formula & space group & functional & result & experiment \\
\hline
Rb$_{3}$Nb$_{8}$O$_{12}$ & I4/mmm & GGA-PBEsol & density ρ 5.90 g/cm3; energy relative to the most stable decomposition products 70 meV atom⁻¹; DOS(E$_{F}$) 0.27 per eV per atom & - \\
Sr$_{3}$Ca$_{2}$V$_{3}$O$_{13}$ & P-1 & r2SCAN+U & density ρ 3.86 g/cm3; energy relative to the most stable decomposition products 12 meV atom⁻¹ & - \\
Au$_{2}$TiTe$_{6}$ & P-31m & r2SCAN+D4 & density ρ 8.36 g/cm3; energy relative to the most stable decomposition products 106 meV atom⁻¹; DOS(E$_{F}$) 0.53 per eV per atom & - \\
BaB2O4 & R3c & r2SCAN+rVV10 & density ρ 3.92 g/cm3; energy relative to the most stable decomposition products 23 meV atom⁻¹; cohesive energy per atom 6.67 eV atom⁻¹ & density = 3.74 g/cm³ \\